DFT results

Crystal  Symmetry  System  Theory  Remark  Lowest zone-center optical phonon frequency (negative if imaginary) [cm⁻¹]
Y₂LuGaO  P4/mmm, no. 123  at a pressure of 15 GPa  DFT-r2SCAN  -  114.4
NbWSe₂Te₂  P6̄m2, no. 187  -  rVV10  -  20.13
La3CuSnSe7  P63  -3% uniaxial strain along [11-20]  PET-MAD-S 1.6+D3(BJ) (machine-learned potential)  doubtful  14.10
Sn₂Pb₃Se₆  C2, no. 5  using the Sn₂Ge₃Se₆ cell parameters  PET-MAD-S 1.6 (machine-learned potential)  -  43.13
V2TaSn  Cmcm  -1.5% biaxial strain in the (001) plane  DFT-r2SCAN  -  87.71
TaPd₂  I4/mmm, no. 139  -  WC  -  130.7
VIr₂Zn  P4/mmm, no. 123  at a pressure of 8 GPa  DFT-PBEsol  -  96.08
Al4NP2As  R3m  -  PET-OMat-S (machine-learned potential)  -  68.63